First-principles data

LaZr2NbO8 [I-4, No. 82], Li_i^×, simulation box of 24 atoms
functional: r2SCAN
net spin magnetization integrated over the cell: 1 μ_B
largest on-site spin moment: 0.338 μ_B

In2Al4P5Sb [P3m1], neutral Al vacancy (site 4 of 4), 36-atom cell
functional: TASK
remark: doubtful: the moment doesn't fit the electron count, so bands are partly filled on this k-mesh
net spin magnetization integrated over the cell: 2.111 μ_B
largest on-site spin moment: 0.326 μ_B

zircon-type ScAsO4 [I41/amd, No. 141], Si_As, 16.7% Si-doped
functional: r²SCAN+rVV10
net spin magnetization integrated over the cell: 1 μ_B
largest on-site spin moment: 0.191 μ_B

MgZnSn3O8 [Cm, No. 8], Zn_Sn^× (site 2 of 2), simulation box of 26 atoms
functional: PBEsol
net spin magnetization integrated over the cell: 2 μ_B
largest on-site spin moment: 0.277 μ_B

Na6S2O9 [I4/mmm, No. 139], N_O (6-fold site), 1 out of 18
functional: PBEsol+SOC
net spin magnetization integrated over the cell: 1 μ_B
largest on-site spin moment: 0.571 μ_B
magnitude of the largest atomic orbital magnetic moment: 0.042 μ_B

CN [Pnnm, No. 58], Co_C, 1 out of 16
functional: SCAN+rVV10
net spin magnetization integrated over the cell: 1 μ_B
largest on-site spin moment: 0.581 μ_B

CuBC4N4 [P-43m, No. 215], Ni_B, 1 out of 4
functional: optB88-vdW
net spin magnetization integrated over the cell: 1 μ_B
largest on-site spin moment: 0.168 μ_B

Ba2MgB2S6 [C2/m, No. 12], V_B^×, simulation box of 33 atoms
functional: PBEsol
remark: doubtful
net spin magnetization integrated over the cell: 0.411 μ_B
largest on-site spin moment: 0.046 μ_B

two-layer pseudowollastonite (CaSiO3), Au_Si (site 2 of 2), 1 out of 6
functional: LDA
net spin magnetization integrated over the cell: 1 μ_B
largest on-site spin moment: 0.327 μ_B

MgZrCo4 [F-43m, No. 216], Sn_Mg, 1 out of 4
functional: r2SCAN
remark: doubtful
net spin magnetization integrated over the cell: 21.51 μ_B

NaSrLaF6 [P3, No. 143], O_F (next to 8 F, 1 La, 1 Na and 2 Sr), 16.7% O-doped
functional: PBEsol+D3
net spin magnetization integrated over the cell: 1 μ_B
largest on-site spin moment: 0.927 μ_B

In7PAs4Sb2 [R3m], neutral As-on-In antisite (site 3 of 7), 42-atom cell
functional: r²SCAN+rVV10
net spin magnetization integrated over the cell: 0.000 μ_B
largest on-site spin moment: 0.000 μ_B